{"formula": "conversion of adsorbed CH3CH2C(O)CHCCCH and adsorbed oxygen into adsorbed CH2CH2C(O)CHCCCH and adsorbed OH on Ir(100)", "xc": "r²SCAN+rVV10//rev-vdW-DF2", "remark": "the same calculation in rev-vdW-DF2 missed its lab check; a lower path, on which other bonds change too, may exist", "barrier height from the separately adsorbed reactants [eV]": 1.31}
{"formula": "reaction Rh(cod)(Cp)* + O* → Rh(cyclo[CH2CH2CHCHCH2CHCHCH])(Cp)* + OH* on Rh(211) precovered with 7.9 O per nm²", "case": "1.78 nm² cell, cod: 1,5-cyclooctadiene", "xc": "RPBE//rev-vdW-DF2", "remark": "the surface itself rearranges; the layer rearranges into a higher form than its reference, and a lower one may exist; an adsorbate's ring lies on the surface, and has nearly left its metal; the barrier may be too high, as the path starts above the reactants' lowest state; the top lies below the separated reactants or products", "barrier height from the separately adsorbed reactants [eV]": -1.16}